According to PBE+U, HfTiZr2O8 (#21) has a volume of 13.8 Å³/atom.

At the DFT (LDA) level, the (111) surface of Be3Mn (Pm-3m) (5.6 Å film) shows a net moment of 0.00 μB/atom.

At the DFT-PBEsol level, the (110) surface of MoGeSi (I4mm) (9.3 Å film) (remark: doubtful: it includes the strain energy of another functional's geometry) shows a surface energy of 2.16 J/m2.

According to DFT (LDA), a nanosheet of Mg2H2O3 (#164) (1 layer) (remark: doubtful) has a calculated band gap of 3.83 eV.